Computed values

crystal & space group & functional & result \\
\hline
Au6ZnZr2 & C2/m, no. 12 & DFT-r2SCAN & formation enthalpy -0.47 eV atom⁻¹ \\
HfRhTi & I4mm, no. 107 & DFT-r2SCAN & DOS at EF with SOC 0.57 per eV per atom; cohesive energy per atom with spin-orbit coupling (SOC) 5.94 eV atom⁻¹ \\